First-principles data

DFT (r2SCAN) predicts that CsAc(CO3)2 (C2/c) has a magnetization M of 0.0 μB per atom. r2SCAN+rVV10 gives monoclinic CuLiSb2S4 (P21/m) a static εr of 22. phonons alone in PBEsol, at 300 K predicts that cubic TcGe (P213) has an electron mean free path at room temperature of 2.5 nm. DFT (r2SCAN) gives rhombohedral Pt4Th3 (R-3) a current spin polarization (I_maj − I_min)/(I_maj + I_min) of 0.0 %, a minimum plasma frequency over all directions of 2.31 eV, a largest principal plasma frequency of 3.50 eV, a resistivity–MFP product of 23.4 10⁻¹⁶ Ω m², a resistivity × electron MFP, best axis of 15.8 10⁻¹⁶ Ω m² and a ρ0λ along the worst transport axis of 30.8 10⁻¹⁶ Ω m². DFT (r2SCAN) gives hexagonal Tl2La (P6/mmm) a magnetization M of 0.0 μB per atom. r2SCAN, averaged at 300 K gives Ca5Ge5H2Br14 (P3m1) an average hole effective mass of 0.66 m_0. DFT (r2SCAN) gives rhombohedral Sb4Te2Se (R-3m) (temperature: 300, doping: 20) a two-signed Seebeck coefficient at room temperature of -37 μV/K. r2SCAN+rVV10 gives tetragonal CrK2Cl6 (I4/mmm) (remark: the magnetic order is undecided) a maximum local moment m_max of 2.00 Bohr magnetons, a volume magnetization μ0M of 0.00 T, an absolute spin polarisation at the Fermi level of 0.0 % and a magnetic energy difference ΔE = E_other − EFM (lowest-energy other order) of -3 meV per magnetic atom. DFT (r2SCAN) gives CsGaSCl2 (Immm) a magnetization M of 0.0 μB per atom. DFT-PBEsol gives MgCoH3 (Pm-3m) a volume per atom of 7 Å³/atom. DFT (r2SCAN) gives orthorhombic CuRbS (Cmcm) a r2SCAN electronic dielectric constant of 3.59. DFT-PBE predicts that hexagonal RhSeI (P63mc) has a magnetization M of 0.0 μB per atom. r2SCAN+rVV10 gives ScZrPCl2 (P3m1) a flat-surface solar absorptance of 53 %, a quasi-static Q_LSPR (−ε1/ε2) at 633 nm of 0.00 and a reflectivity at 633 nm of 35 %. DFT (r2SCAN) gives NaTaB4 (P6/mmm) a formation energy from the elements of -0.4 eV/atom. DFT (r2SCAN) predicts that trigonal LaCa2N2 (P-3m1) has a formation energy from the elements of -1.1 eV/atom. DFT (r2SCAN) gives tetragonal VNaN2 (P4/nmm) a formation energy from the elements of -0.9 eV/atom. r2SCAN+rVV10 gives trigonal In4Te5 (P-3m1) a theoretical density of 6.60 g/cm^3, a signed distance to the hull of all other phases (positive above) of 25 meV/atom, a cohesion energy of 2.97 eV/atom and a total density of states (TDOS) at EF of 0.21 per eV per atom. isotropic Eliashberg theory in PBEsol gives NbBeSi (P63/mmc) an isotropic Migdal–Eliashberg critical temperature of 0.4 K. r2SCAN+rVV10 gives monoclinic KAsS2 (Cc) a volume per atom of 31 Å³/atom. DFT (r2SCAN) gives cubic PbCd2 (Fm-3m) a volume per atom of 29 Å³/atom. r2SCAN+rVV10 gives orthorhombic Na2SiP2 (Ibam) a magnetization M of 0.0 μB per atom. DFT (r2SCAN) predicts that triclinic Ca3La2YO12B3 (P1) has a theoretical density of 4.32 g/cm^3, a signed distance to the hull of all other phases (positive above) of 43 meV/atom and a cohesion energy of 6.68 eV/atom. DFT-PBEsol gives hexagonal ZnSrSi (P-6m2) a magnetization M of 0.0 μB per atom. DFT (r2SCAN) predicts that SrPbTi2O6 (Pmc21) has a volume per atom of 12 Å³/atom.